First-principles data

## monoclinic HfO2 [P21/c], Al on Hf's site next to interstitial H, net spin 1 μB at charge +1 and 0 μB at charge 0
DD-r²SCAN results
remark: the same atoms are lower as another defect
total mass-weighted distortion ΔQ (+1/0): 3.08 amu^½ Å
maximum ionic displacement between the +1 and 0 charge states: 0.15 Å